Formula & Space group & System & Functional & Remark & Result \\
\hline
monoclinic zirconium oxide & - & Ta$_\text{Zr}$–Ge$_\text{Zr}$ pair, charge state -1 & r2SCAN & such values missed their lab check & initial-state O 1s binding-energy shift from the perfect crystal (one atom 1.5 Å from the defect's centre) -0.24 eV; initial-state O 1s binding-energy shift from the perfect crystal (one atom 1.6 Å from the defect's centre) -0.43 eV; initial-state O 1s binding-energy shift from the perfect crystal (one atom 2.3 Å from the defect's centre) -0.22 eV; initial-state O 1s binding-energy shift from the perfect crystal (one atom 2.7 Å from the defect's centre) 0.04 eV; initial-state O 1s binding-energy shift from the perfect crystal (one atom 2.8 Å from the defect's centre, the lower in value of 2 sorts there) -0.10 eV; initial-state O 1s binding-energy shift from the perfect crystal (one atom 2.8 Å from the defect's centre, the higher in value of 2 sorts there) -0.04 eV \\
hexagonal lanthanum(III) oxide & - & Y$_\text{La}$–Y$_\text{La}$ pair, charge state 0 & r2SCAN & such values missed their lab check & initial-state O 1s binding-energy shift from the perfect crystal (mean over 2 atoms 1.4 Å from the defect's centre) -0.11 eV; initial-state O 1s binding-energy shift from the perfect crystal (mean over 4 atoms 3.0 Å from the defect's centre) -0.03 eV; initial-state O 1s binding-energy shift from the perfect crystal (mean over 4 atoms 3.5 Å from the defect's centre) -0.02 eV; initial-state O 1s binding-energy shift from the perfect crystal (one atom 4.5 Å from the defect's centre) -0.04 eV; initial-state O 1s binding-energy shift from the perfect crystal (one atom 4.6 Å from the defect's centre) -0.04 eV \\
HfZrO4 & Pc & Y on Hf's site next to interstitial H, polar orthorhombic phase, Hf and Zr in alternate (001) planes, charge 0 & r2SCAN & such values missed their lab check & initial-state O 1s binding-energy shift from the perfect crystal (one atom 4.9 Å from the defect's centre) 0.18 eV \\
monoclinic gallia & - & In$_\text{Ga}$–F$_\text{O}$ pair, net charge +1, Ga and O sites with Ga–O bond lengths of 1.94–2.07 Å (×6) and 1.84–1.94 Å (×3) respectively & r2SCAN & such values missed their lab check & initial-state O 1s binding-energy shift from the perfect crystal (one atom 2.2 Å from the defect's centre) 0.65 eV; initial-state O 1s binding-energy shift from the perfect crystal (mean over 2 atoms 2.4 Å from the defect's centre) 0.34 eV; initial-state O 1s binding-energy shift from the perfect crystal (one atom 2.5 Å from the defect's centre) 0.31 eV; initial-state O 1s binding-energy shift from the perfect crystal (one atom 2.9 Å from the defect's centre) 0.69 eV; initial-state O 1s binding-energy shift from the perfect crystal (one atom 3.1 Å from the defect's centre, the lower in value of 2 sorts there) 0.42 eV; initial-state O 1s binding-energy shift from the perfect crystal (one atom 3.1 Å from the defect's centre, the higher in value of 2 sorts there) 0.50 eV \\
zircon-type hafnium(IV) silicate & - & Si$_\text{Hf}$–P$_\text{Si}$ pair, charge state -1 & r2SCAN & such values missed their lab check & initial-state O 1s binding-energy shift from the perfect crystal (one atom 0.8 Å from the defect's centre) -0.40 eV; initial-state O 1s binding-energy shift from the perfect crystal (one atom 2.4 Å from the defect's centre) -0.97 eV; initial-state O 1s binding-energy shift from the perfect crystal (one atom 2.6 Å from the defect's centre) -1.29 eV; initial-state O 1s binding-energy shift from the perfect crystal (one atom 2.8 Å from the defect's centre, the 3rd highest in value of 3 sorts there) -0.90 eV; initial-state O 1s binding-energy shift from the perfect crystal (one atom 2.8 Å from the defect's centre, the 2nd highest in value of 3 sorts there) -0.22 eV; initial-state O 1s binding-energy shift from the perfect crystal (one atom 2.8 Å from the defect's centre, the highest in value of 3 sorts there) 0.60 eV \\